Computed values

Q: What does ωB97X-D3(BJ) give for gaseous HfF3 (name: hafnium trifluoride)?
A: The zero-point energy is 0.140 eV.

Task: estimate the ωB97X-D3(BJ) result for gaseous MoEt (name: ethylmolybdenum).
Answer: zero-point energy 1.725 eV, lowest harmonic wavenumber 159 cm-1 and highest harmonic wavenumber 3107 cm-1